DFT results

formula; symmetry; system; functional; remark; result
planar-constrained hexagonal h-Al0.75Sc0.25N with 16.7% of the cations replaced by Y; -; clamped to the wurtzite phase's (0001) plane at -3% biaxial strain, one quasi-random Al28Sc12Y8N48 cell; HSE06 on r2SCAN+rVV10 geometries; this method missed its lab check; calculated band gap (counting any defect levels) 2.44 eV
bixbyite In2O3; Ia-3; interstitial H next to interstitial O, charge 0, spin 1/2, about C1 symmetry, nucleus: In with 7 O at 2.16 to 2.39 Å and 1 H at 2.43 Å, 2.18 Å from the atom with the most spin; DD-PBE0 on HSE06 geometries; this charge is never the stable one; "quadrupole coupling eQVzz/h of ¹¹⁵In 101 MHz; net spin on the atom (in its Voronoi cell) -0.003 electrons"
Al-doped rutile TiO2 with 1 Al replacing Ti and 1 interstitial H per 8 formula units; -; lowest arrangement found, (001) film at 0% biaxial strain, space group P1; PBEsol; not checked against measurements; "lowest zone-center optical phonon (25-atom cell, no LO-TO splitting) 68 cm-1; highest zone-center optical phonon (25-atom cell, no LO-TO splitting) 3246 cm-1"
adsorbed layer of NH2 on Si-terminated CoSi2(111); -; 1.12 nm² cell; r2SCAN+rVV10//rev-vdW-DF2; not checked against measurements; "mean formation energy per adsorbate (0.9 per nm², against NH3(g) and H2(g)) -1.07 eV; mean formation energy per adsorbate (3.6 per nm², against NH3(g) and H2(g)) -0.94 eV; mean formation energy per adsorbate (5.4 per nm², against NH3(g) and H2(g)) -0.88 eV; mean formation energy per adsorbate (8.1 per nm², against NH3(g) and H2(g)) -0.82 eV"
adlayer of Me-amd on Ru/Si-terminated CsCl-type RuSi(110); -; 0.97 nm² cell, Me-amd: N,N'-dimethylacetamidinate; rev-vdW-DF2; not checked against measurements; "mean formation energy per adsorbate (1.0 per nm², against CH4(g), NH3(g) and H2(g)) 3.12 eV; mean formation energy per adsorbate (2.1 per nm², against CH4(g), NH3(g) and H2(g)) 3.13 eV; mean formation energy per adsorbate (3.1 per nm², against CH4(g), NH3(g) and H2(g)) 3.26 eV; mean formation energy per adsorbate (4.1 per nm², against CH4(g), NH3(g) and H2(g)) 3.86 eV"
amorphous In-Ga-Zn oxide (In:Ga:Zn = 5:1:6); -; "O atom (neighbours Zn at 1.96 Å (which has 4 O), Ga at 1.99 Å (3 O), Zn at 2.00 Å (4 O), Zn at 2.09 Å (4 O); 3.05 Å from the defect) at an O vacancy (charge 0; the missing O was bonded to 1 In, 1 Ga and 1 Zn; nearest metals Ga at 1.5 Å, Zn at 1.7 Å, In at 2.4 Å, Zn at 3.2 Å and In at 3.7 Å), 1 eV broadening, energy scale calibrated to ZnO's measured peak"; LAK with a full core hole on r2SCAN geometries; "such values missed their lab check; a learned potential made the glass"; "onset of the O K-edge absorption (where the cross-section reaches 0.25 Mb) 532.11 eV; centroid of the O K-edge absorption (over 528 to 548 eV) 538.41 eV; peak energy of the O K-edge absorption (the only peak) 536.3 eV"
gas-phase reaction GeBr4 + H2O → GeBr3(OH) + HBr; -; -; transition-state theory on ωB97M-V//PBE0-D3(BJ); "not checked against measurements; the barrier from the reactants' complex may be much higher"; "log10 of the rate per molecule in s⁻¹ under 100 Pa of the co-reactant (200 °C) -7.8; log10 of the rate per molecule in s⁻¹ under 100 Pa of the co-reactant (300 °C) -5.9; log10 of the rate per molecule in s⁻¹ under 100 Pa of the co-reactant (400 °C) -4.5"
a-In–Ga–Zn–O with cation ratio In:Ga:Zn = 3:1:1; -; "Ga atom (bonded to 4 O; 3.86 Å from the defect) at an O vacancy (charge +2; the missing O was bonded to 2 In and 1 Ga; nearest metals Ga at 1.9 Å, In at 2.2 Å, In at 2.2 Å, In at 3.4 Å and In at 3.8 Å)"; r2SCAN; "such values missed their lab check; a learned potential made the glass; includes a lasting rearrangement of the glass"; "quadrupole coupling C_Q of ⁷¹Ga 19.0 MHz; field-gradient asymmetry η 0.28"
non-crystalline In-Zn oxide of metal composition In:Zn = 1:3; -; "Zn atom (bonded to 4 O; 3.57 Å from the defect) at interstitial H (charge -1; as H on metal; nearest metals Zn at 1.7 Å, Zn at 1.7 Å, Zn at 2.6 Å, In at 3.0 Å and Zn at 3.1 Å)"; LAK on r2SCAN geometries; "such values missed their lab check; a learned potential made the glass; usually not the lowest form at this charge; includes a lasting rearrangement of the glass; the sign means little, as η is near 1"; quadrupole coupling C_Q of ⁶⁷Zn 13.5 MHz
methylated amorphous SiO2 with 2.8 Si-CH3/nm² and 1.4 OH/nm² (model of SiOCH); -; reaction OH* + Hacac → acac* + H2O (Hacac = acetylacetone (enol)), 1.45 nm² cell, gas at 10 Pa; transition-state theory on rev-vdW-DF2//r2SCAN+rVV10; "this method missed its lab check on sticking probabilities; a higher saddle may lie on the way; a lower path may exist; one patch of a glass that a learned potential made; the slab may have a lower form"; "Arrhenius activation energy of the reaction from the adsorbed state (250 °C) 1.37 eV; log10 of the rate constant of the reaction from the adsorbed state in s⁻¹ (250 °C) -1.1; log10 of the reverse rate constant in s⁻¹ (250 °C) 8.4; log10 of the reaction probability per collision (250 °C) -12.1"
Cl-terminated Si(001)-(2×1); -; "reaction SiH4(g) + Cl* → H* + SiH3Cl(g) (exchange with a surface group; the two bonds swap partners) at a surface Ge atom next to Si, 2.36 nm² cell"; ωB97M-V//r2SCAN+rVV10 with a CCSD(T) cluster correction; "not checked against measurements; includes a rearrangement after desorption; other bonds change too"; desorption energy of the gaseous product 0.03 eV
Si2N2O; Cmc2_1, no. 36; oxygen divacancy (Va_O–Va_O), charge -1, spin 1/2, about Cs symmetry, nucleus: N with 3 Si at 1.72 to 1.76 Å, 1.76 Å from the atom with the most spin, mean of 2 alike; DD-PBE0 on HSE06 geometries; -; "isotropic ¹⁴N hyperfine coupling a 13.9 MHz; axial ¹⁴N hyperfine coupling b (A∥ = a + 2b) 0.84 MHz; quadrupole coupling eQVzz/h of ¹⁴N -2.20 MHz; net spin on the atom (in its Voronoi cell) 0.028 electrons"
NiSi; Pnma, no. 62; S-for-Si substitution; LAK + defect scattering theory; not checked against measurements; residual resistivity in the dilute limit (averaged over directions) 16.3 μΩ cm per at.%
5-layer stack of BN in Ab Ca Bc Cb Ba stacking; -; sites lettered from the bottom, anions in capitals; rev-vdW-DF2 with spin-orbit coupling; not checked against measurements; "conduction band minimum relative to the vacuum above (at M) -1.733 eV; share of the conduction band minimum on layer 1 from the bottom 33 %; share of the conduction band minimum on layer 2 from the bottom 35 %; share of the conduction band minimum on layer 3 from the bottom 23 %; share of the conduction band minimum on layer 4 from the bottom 8 %; share of the conduction band minimum on layer 5 from the bottom 1 %"
transition state of the gas-phase abstraction Co(tmeda)Cl2 + CH3 → Co(tmeda)Cl + CH3Cl; -; "triplet path; tmeda: tetramethylethylenediamine"; ωB97X-D3(BJ); -; "magnitude of the imaginary frequency 590 cm-1; Co-C distance (additional bond between the two reactants) 2.06 Å; Co-C Mayer bond order (additional bond between the two reactants) 0.51; Co-H distance (additional bond between the two reactants) 1.79 Å; Co-H Mayer bond order (additional bond between the two reactants) 0.19; total Hirshfeld charge on the first reactant's atoms -0.14 e"
gas-phase dissociative ionization e⁻ + ZnEt(tBu) → Zn(tBu)⁺ + C2H5 + 2 e⁻; -; -; ωB97M-V//ωB97X-D3(BJ); not checked against measurements; thermochemical threshold energy at 0 K 9.29 eV
a-InGaZnO4 (cooling rate 270 K/ps); -; "O atom (neighbours Ga at 1.81 Å (which has 3 O), Zn at 2.00 Å (4 O), In at 2.07 Å (6 O); 2.91 Å from the defect) at interstitial H (charge -1; as H on metal; nearest metals Ga at 1.6 Å, Zn at 3.0 Å, In at 3.0 Å, Zn at 3.1 Å and Ga at 3.2 Å)"; HSE06 on r2SCAN geometries; "such values missed their lab check; a learned potential made the glass; usually not the lowest form at this charge; includes a lasting rearrangement of the glass"; "quadrupole coupling C_Q of ¹⁷O 5.54 MHz; field-gradient asymmetry η 0.46"
Co at the Ru(0001)/β-Si3N4(0001) coincidence interface; -; one solute atom per 1.58 nm², matched at 25:3 surface cells, rotated by 30°, Si3N4 strained by 2.6% and 2.6%; PBEsol; "the same calculation in r2SCAN missed its lab check; an idealized interface, with no sites tried inside the Si3N4"; Rice-Wang change in the work of separation per solute atom (negative if embrittling) (solute on the Ru fracture surface) 0.62 eV
rutile GeO2; P42/mnm; interstitial As; HSE06; "a lower state may be missing; the host's gap may be too narrow; this method missed its lab check"; "transition level above valence band (+3/+1) 3.08 eV; transition level below conduction band (+3/+1) 0.72 eV"
gas-phase reaction BCl2(iPr-amd) → BCl2 + iPr-amd; -; iPr-amd: N,N'-diisopropylacetamidinato; ωB97M-V//PBE0-D3(BJ); not checked against measurements; "bond dissociation enthalpy at 298 K 534.5 kJ/mol; Gibbs energy of reaction at 298 K and 1 bar 475 kJ/mol; Gibbs energy of reaction at 500 K and 1 bar 432 kJ/mol; Gibbs energy of reaction at 700 K and 1 bar 389 kJ/mol"
SiCl2* dissociation to SiCl* + Cl* at the (110) surface of tungsten; -; -; harmonic transition-state theory on optB88-vdW//rev-vdW-DF2; "the same calculation in rev-vdW-DF2 missed its lab check on barriers; further bonds break past the saddle"; "log10 of the forward rate constant in s⁻¹ (200 °C) 12.4; log10 of the forward rate constant in s⁻¹ (300 °C) 12.5; log10 of the forward rate constant in s⁻¹ (400 °C) 12.5; log10 of the backward rate constant in s⁻¹ (300 °C, per site at unit coverages) 1.5; log10 of the reaction probability per collision from the gas (300 °C) 0.0"
an isolated pair of neutral Be and Bi atoms; -; lowest electronic state found, positive if the Bi end is positive; scalar-relativistic r2SCAN; -; "dipole moment (0.45 Å apart) -1.66 D; dipole moment (0.5 Å apart) -1.46 D; dipole moment (0.6 Å apart) -0.95 D; dipole moment (0.7 Å apart) 0.48 D; dipole moment (0.8 Å apart) 1.03 D; dipole moment (0.9 Å apart) 0.52 D"
Ru(0001) (clean surface); -; "isopropoxodimethylaluminium adsorbed on a full inhibitor layer of acetylacetone (enol) (bound by Hacac → C5H7O2* + ½ H2; 2.5 per nm²), less one molecule per cell,, 1.57 nm² cell, gas at 10 Pa"; transition-state theory on rev-vdW-DF2//r2SCAN+rVV10; "not checked against measurements; with estimated vibrations"; log10 of the equilibrium fractional coverage by the intact molecule, ignoring reactions (250 °C) -1.9
0.25 ML O(fcc)/Ir(111)-(2×2); -; Mo atom (bonded to 5 C and O, and to O of the surface) of intact adsorbed Mo(CO)6, coverage 0.98 per nm²; r2SCAN on r2SCAN+rVV10 geometries; "partly dissociated, with a bond stretched by over 18%; at best metastable, as a reacted form is lower; a bond of the surface opens"; "Bader charge of Mo (ground state) 1.49 e; Bader charge of Mo (with the core hole, counting its charge) 1.19 e; adsorbate's gain of Bader electrons with the core hole (which overstates the charge transfer) 0.90"